| Formula | Space group | Method | Result |
|---|---|---|---|
| FrZnVP6O18 | P1 | r²SCAN+U | average Fr Bader charge 0.95 e; average Zn Bader charge 1.50 e; average V Bader charge 2.10 e; average P Bader charge 3.88 e; average O Bader charge -1.55 e |
| strontium magnesium technetium nitride (SrMg2TcN4) | Pmn21, No. 31 | r²SCAN shifted to the HSE06 gap | RI at 589 nm (along a) 1.98; refractive index along the b axis at 589 nm 2.27; refractive index n_c at 589 nm 2.00 |
| Mo2Ca3Si4O14 | C2/c, No. 15 | r²SCAN+U | conduction-band effective mass 0.53 mₑ |
| Ba6Ge2NH | P21/c | r²SCAN+rVV10 | hole effective mass along a 0.69 mₑ; m_h* (⊥ ab plane) 0.95 mₑ; b-axis hole effective mass 1.1 mₑ |
| Ni2CoFe3P6O24 | R3, No. 146 | HSE06 hybrid DFT | theoretical band gap 0.00 eV |
| AgAlSiSe4 | I-4 | r²SCAN + spin-orbit coupling | valence-band spin splitting 22 meV; conduction-band spin splitting 0.00 meV |
| tungsten chromium manganese boride (W2CrMn5B2) | P4/mbm, No. 127 | r2SCAN meta-GGA | density of states at the Fermi level 0.57 per eV per atom |
| Y4Te2SeS4 | C2/m, No. 12 | r²SCAN+rVV10 | elastic modulus c46 9.8 GPa |
| Pb4Zr3TiO12 (PZT 75/25) | I4mm, No. 107 | r2SCAN meta-GGA | avg. Bader vol. (Pb) 21.1 Å³; avg. Bader vol. (Zr) 10.1 Å³; avg. Bader vol. (Ti) 7.2 Å³; avg. Bader vol. (O) 13.5 Å³ |
| lanthanum aluminum silicide (LaAlSi) | I-4m2, No. 119 | r2SCAN meta-GGA | bulk modulus B 81 GPa |
| potassium sodium cerium oxide (K3NaCe2O6) | C2/m, No. 12 | r2SCAN meta-GGA | electron density-of-states effective mass 15 mₑ; effective DOS N_c (T = 300 K) 1.5e+21 cm⁻³; E_CB2 − E_CB1 0.02 eV; hole mass 7.0 mₑ; m*_DOS,h 13 mₑ; effective density of states in the valence band at room temperature 1.2e+21 cm⁻³ |
| Sc-Ru-In compound Sc6RuIn2 | P-62m, No. 189 | r2SCAN meta-GGA | ħω_p 2.43 eV; rms electron group velocity at E_F 2.22 ×10⁵ m/s; product of electrical resistivity ρ and carrier mean free path λ 23.5 ×10⁻¹⁶ Ω m²; plasma frequency along the direction where it is lowest 1.51 eV; maximum plasma frequency 3.63 eV; ρ × λ (best axis) 12.6 ×10⁻¹⁶ Ω m² |